Task: estimate the SCAN result for Pd [Fm-3m].
Answer: Pd spin moment 0.49 Bohr magnetons